Crystal, Symmetry, Method, Remark, Result
CoAl4B2O10, P21/c, r2SCAN+U, -, maximum phonon wavenumber 1180 cm^-1; highest zone-center longitudinal optical phonon frequency 1174 cm^-1; DOS-weighted average phonon frequency ω_av 541 cm^-1; Debye temperature from the mean phonon frequency 1037 K; widest gap in the phonon density of states 8 cm^-1; zero-point vibrational energy (ZPVE) 100.5 meV atom⁻¹
LaBiO4, C2/c, r2SCAN, -, maximum phonon wavenumber 641 cm^-1; highest zone-center longitudinal optical phonon frequency 635 cm^-1; DOS-weighted average phonon frequency ω_av 300 cm^-1; Debye temperature from the mean phonon frequency 576 K; widest gap in the phonon density of states 0 cm^-1; zero-point vibrational energy (ZPVE) 55.8 meV atom⁻¹
SrCaY4S8, R3m, r2SCAN+rVV10, -, maximum phonon wavenumber 361 cm^-1; highest zone-center longitudinal optical phonon frequency 361 cm^-1; DOS-weighted average phonon frequency ω_av 190 cm^-1; Debye temperature from the mean phonon frequency 364 K; widest gap in the phonon density of states 0 cm^-1; zero-point vibrational energy (ZPVE) 35.3 meV atom⁻¹
Al2WO6, P42/mnm, r2SCAN, -, maximum phonon wavenumber 905 cm^-1; DOS-weighted average phonon frequency ω_av 451 cm^-1; Debye temperature from the mean phonon frequency 864 K; widest gap in the phonon density of states 11 cm^-1; zero-point vibrational energy (ZPVE) 83.8 meV atom⁻¹; specific heat at constant volume at 298 K 0.456 kJ/(kg K)
AsO2, P-1, r2SCAN+rVV10, -, maximum phonon wavenumber 889 cm^-1; highest zone-center longitudinal optical phonon frequency 889 cm^-1; DOS-weighted average phonon frequency ω_av 411 cm^-1; Debye temperature from the mean phonon frequency 789 K; widest gap in the phonon density of states 26 cm^-1; zero-point vibrational energy (ZPVE) 76.5 meV atom⁻¹
BaPtAsO6, P312, r2SCAN, "may be too low, without LO-TO splitting", maximum phonon wavenumber 704 cm^-1
CsCl-type MnRh, -, r2SCAN, -, maximum phonon wavenumber 259 cm^-1; DOS-weighted average phonon frequency ω_av 174 cm^-1; Debye temperature from the mean phonon frequency 333 K; widest gap in the phonon density of states 18 cm^-1; zero-point vibrational energy (ZPVE) 32.3 meV atom⁻¹; specific heat at constant volume at 298 K 0.296 kJ/(kg K)
Co2Si(P2O7)2, C2/c, r2SCAN+U, -, maximum phonon wavenumber 1306 cm^-1; highest zone-center longitudinal optical phonon frequency 1306 cm^-1; DOS-weighted average phonon frequency ω_av 529 cm^-1; Debye temperature from the mean phonon frequency 1014 K; widest gap in the phonon density of states 159 cm^-1; zero-point vibrational energy (ZPVE) 98.3 meV atom⁻¹
Cu7Ag, P4/mmm, r2SCAN, -, maximum phonon wavenumber 249 cm^-1; DOS-weighted average phonon frequency ω_av 159 cm^-1; Debye temperature from the mean phonon frequency 306 K; widest gap in the phonon density of states 0 cm^-1; zero-point vibrational energy (ZPVE) 29.7 meV atom⁻¹; specific heat at constant volume at 298 K 0.342 kJ/(kg K)
Ba3Mn2O6, I4/mmm, r2SCAN+U, "may be too low, without LO-TO splitting", maximum phonon wavenumber 518 cm^-1
SrCeO3, Pnma, r2SCAN, -, maximum phonon wavenumber 657 cm^-1; DOS-weighted average phonon frequency ω_av 247 cm^-1; Debye temperature from the mean phonon frequency 475 K; widest gap in the phonon density of states 169 cm^-1; zero-point vibrational energy (ZPVE) 46.0 meV atom⁻¹; specific heat at constant volume at 298 K 0.393 kJ/(kg K)
HfPd5Si, P4/mmm, r2SCAN, -, maximum phonon wavenumber 364 cm^-1; DOS-weighted average phonon frequency ω_av 169 cm^-1; Debye temperature from the mean phonon frequency 325 K; widest gap in the phonon density of states 82 cm^-1; zero-point vibrational energy (ZPVE) 31.5 meV atom⁻¹; specific heat at constant volume at 298 K 0.222 kJ/(kg K)